Simulation summary

When a neutral Sn-on-Bi antisite in Sr3PdSn3Bi2 (P31m) (27-atom cell, from the pure elements) is calculated with SevenNet-l3i5 (machine-learned potential), the E<sub>f</sub> is 0.34 eV.
We ran PBEsol on a neutral Ag vacancy in NiAgCu6 (Pm) (32-atom cell, from the pure elements) and found that its E<sub>f</sub> is 0.71 eV.
We ran mBEEF on a neutral Bi vacancy in Sc2Zr2BiAs (I4mm) (30-atom cell, from the pure elements) (remark: doubtful: it includes the strain energy of another functional's geometry) and found that its E<sub>f</sub> is 3.55 eV.
When a neutral calcium-site vacancy (V<sub>Ca</sub>) in cubic Ca<sub>3</sub>Ge<sub>4</sub>Ir<sub>4</sub> (I-43m, #217) (vs. pure elements, 33 atoms/cell) is calculated with r2SCAN, the E<sub>f</sub> is 2.70 eV.
We ran MACE-MPA-0 (machine-learned potential) on a neutral titanium-site vacancy (V<sub>Ti</sub>) in orthorhombic FePd<sub>4</sub>Ti (Cmmm, #65) (vs. pure elements, 36 atoms/cell) and found that its E<sub>f</sub> is 2.89 eV.
When a neutral Te vacancy (site 7 of 8) in MgCd6HgTe8 (P1) (32-atom cell, from the pure elements) is calculated with PET-OMAD-S (machine-learned potential), the E<sub>f</sub> is 2.48 eV.
When a neutral strontium-on-lanthanum antisite defect (Sr<sub>La</sub>) (site 2 of 4) in rhombohedral La<sub>4</sub>O<sub>9</sub>Sr<sub>3</sub> (R3, #146) (vs. pure elements, 32 atoms/cell) is calculated with PBEsol, the E<sub>f</sub> is 3.48 eV.
When a neutral sulfur-site vacancy (V<sub>S</sub>) (site 1 of 2) in monoclinic CdK<sub>2</sub>S<sub>4</sub>Sn (C2, #5) (vs. pure elements, 32 atoms/cell) is calculated with r²SCAN+rVV10, the E<sub>f</sub> is 2.03 eV.